Computed values

| formula | system | functional | remark | effective correlation energy U (charge 0) [eV] |
|---|---|---|---|---|
| interstitial H near the interfaces of SiO2 on 4H-SiC(0001) and (000-1) | 1.5 Å into the amorphous SiO2 from interface 2, the C face, (000-1), of 4H-SiC against SiO2, bonded to 2 O at charge +1, bonded to 1 O at charge -1 | TASK | one site in one model; includes a wider rearrangement of the stack; the H stays a proton, with its electrons on the stack's own atoms; not converged with the cell's size; its depth differs with its charge; the same calculation in HSE06 missed its lab check | -0.76 |